Computed values

Formula; Symmetry; System; Theory; Remark; Result
orthorhombic beryllium silicon nitride (010); Pna21; 11.5 Å thick film; DFT-HSE06; -; "average nearest-neighbor distance 1.700 Å; z_max − z_min of the slab's atomic positions 10.06 Å; shortest nearest-neighbor distance 1.614 Å"
zirconium titanium carbide (Zr2TiC2); C2/m; (010) slab, 7.0 Å thick film; DFT-r2SCAN; -; "average nearest-neighbor distance 2.167 Å; z_max − z_min of the slab's atomic positions 4.750 Å; shortest nearest-neighbor distance 2.067 Å"
potassium lead tin arsenide (K2PbSnAs2); P3m1; (11-20) slab, 8.4 Å thick film; DFT-HSE06; -; "average nearest-neighbor distance 2.873 Å; z_max − z_min of the slab's atomic positions 7.381 Å; shortest nearest-neighbor distance 2.606 Å"
Gd2CoAl4Ge2; I4/mmm; (100) surface, 4.1 Å film; DFT-PBEsol; -; "average nearest-neighbor distance 2.578 Å; z_max − z_min of the slab's atomic positions 2.513 Å; shortest nearest-neighbor distance 2.384 Å"
intermetallic Nb2W6Mo3 (110); C2/m; 13.2 Å thick film; DFT-r2SCAN; -; "average nearest-neighbor distance 2.689 Å; z_max − z_min of the slab's atomic positions 12.72 Å; shortest nearest-neighbor distance 2.618 Å"
YTlSeTe; P-6m2; (11-20) surface, 6.3 Å film; DFT-HSE06; -; "average nearest-neighbor distance 2.911 Å; z_max − z_min of the slab's atomic positions 5.637 Å; shortest nearest-neighbor distance 2.717 Å"
rubidium hexafluorohafnate (Rb2HfF6); P-3m1; (11-20) slab, 9.1 Å thick film; DFT-r2SCAN; -; "average nearest-neighbor distance 2.166 Å; z_max − z_min of the slab's atomic positions 8.803 Å; shortest nearest-neighbor distance 1.948 Å"
Ni2Se3S; C2/m; sheet, 1 layer; r2SCAN+D3(BJ); -; "average nearest-neighbor distance 2.305 Å; thickness excluding van der Waals radii 2.805 Å; cell length a 3.430 Å; lattice parameter b 11.88 Å"
actinium oxychloride (AcOCl); P4/nmm; (100) slab, 8.4 Å thick film; DFT-HSE06; -; "average nearest-neighbor distance 2.620 Å; z_max − z_min of the slab's atomic positions 6.438 Å; shortest nearest-neighbor distance 2.343 Å"
ScAu8Ag2; C2/m; (100) surface, 14.3 Å film; DFT-r2SCAN; -; "average nearest-neighbor distance 2.834 Å; z_max − z_min of the slab's atomic positions 13.31 Å; shortest nearest-neighbor distance 2.768 Å"
intermetallic W2Cr (001); Cmcm; 10.9 Å thick film; DFT-r2SCAN; -; "average nearest-neighbor distance 2.591 Å; z_max − z_min of the slab's atomic positions 8.702 Å; shortest nearest-neighbor distance 2.524 Å"
W2NbS3Te3; Cm; freestanding sheet, 3 monolayers; r2SCAN+rVV10; -; "average nearest-neighbor distance 2.507 Å; thickness excluding van der Waals radii 17.48 Å; mean layer spacing 6.814 Å"
intermetallic Ag3Cu; -; (0001)-cut slab, roughly 9 Å in thickness, outermost Ag sites occupied by Zn; DFT-PBEsol; -; "average nearest-neighbor distance 2.690 Å; thickness excluding van der Waals radii 6.672 Å; nearest-neighbor distance between a substituted site and the rest of the film 2.693 Å"
Ni3Ti3Ge2Si (10-10); P-62m; 5.3 Å thick film; DFT-r2SCAN; -; "average nearest-neighbor distance 2.418 Å; z_max − z_min of the slab's atomic positions 4.142 Å; shortest nearest-neighbor distance 2.301 Å"
AuNb4SiC2 (11-20); P-6m2; 6.3 Å thick film; DFT-r2SCAN; -; "average nearest-neighbor distance 2.226 Å; z_max − z_min of the slab's atomic positions 4.958 Å; shortest nearest-neighbor distance 2.024 Å"
strontium magnesium gallium germanide (SrMgGaGe2); I-4m2; (100) slab, 8.6 Å thick film; DFT-PBEsol; -; "average nearest-neighbor distance 2.754 Å; z_max − z_min of the slab's atomic positions 6.782 Å; shortest nearest-neighbor distance 2.540 Å"
Ru2IrSi3; P4/mmm; (101) surface, 8.4 Å film; DFT-r2SCAN; -; "average nearest-neighbor distance 2.422 Å; z_max − z_min of the slab's atomic positions 7.533 Å; shortest nearest-neighbor distance 2.334 Å"
zinc rhenium fluoride (ZnReF6); R-3; (11-20) slab, 12.9 Å thick film; DFT-r2SCAN; -; "average nearest-neighbor distance 1.944 Å; z_max − z_min of the slab's atomic positions 12.01 Å; shortest nearest-neighbor distance 1.895 Å"
Mn5Fe2Ni3; Cmmm; (110) surface, 4.6 Å film; DFT-PBEsol; doubtful; "average nearest-neighbor distance 2.324 Å; z_max − z_min of the slab's atomic positions 4.086 Å; shortest nearest-neighbor distance 2.143 Å"
intermetallic Sc4CoCu3 (110); P4/mmm; 6.7 Å thick film; DFT-PBEsol; -; "average nearest-neighbor distance 2.643 Å; z_max − z_min of the slab's atomic positions 4.541 Å; shortest nearest-neighbor distance 2.460 Å"
intermetallic BaAu (100); Pnma; 16.5 Å thick film; DFT-PBEsol; -; "average nearest-neighbor distance 3.144 Å; z_max − z_min of the slab's atomic positions 15.21 Å; shortest nearest-neighbor distance 3.005 Å"
PdBiTe; P213; (001) surface, 13.3 Å film; DFT-r2SCAN; -; "average nearest-neighbor distance 2.733 Å; z_max − z_min of the slab's atomic positions 11.75 Å; shortest nearest-neighbor distance 2.692 Å"
calcium iridium silicide (CaIr4Si2); P42/mnm; (001) slab, 5.7 Å thick film; DFT-r2SCAN; -; "average nearest-neighbor distance 2.433 Å; z_max − z_min of the slab's atomic positions 3.941 Å; shortest nearest-neighbor distance 2.316 Å"
yttrium nickel germanide (YNiGe3); Cmmm; (100) slab, 6.1 Å thick film; DFT-r2SCAN; -; "average nearest-neighbor distance 2.475 Å; z_max − z_min of the slab's atomic positions 4.358 Å; shortest nearest-neighbor distance 2.274 Å"